* outward hopping of atomic H at the Rh(100) facet, θ_H = 1.7 nm⁻², IS: lowest subsurface minimum at depth ≤ 2.15 Å, FS: lowest on-surface minimum: r²SCAN+rVV10 on rescaled rev-vdW-DF2 geometries overall barrier (without zero-point energy) 0.28 eV
* amorphous InGaZnO4 of low density (5.24 g/cm³), In atom (bonded to 5 O; 2.48 Å from the defect) at an O vacancy holding one H (charge -1; as H on metal; the missing O was bonded to 2 In and 1 Ga; nearest metals Ga at 1.8 Å, In at 2.2 Å, In at 2.5 Å, Ga at 3.2 Å and In at 3.5 Å): HSE06 on r²SCAN geometries (remark: such values missed their lab check, which had only other elements; a learned potential made the glass; metals trap two of the electrons, and in HSE06 such forms are almost never as stable as charge +1; includes a lasting rearrangement of the glass) quadrupole coupling C_Q of ¹¹⁵In 328 MHz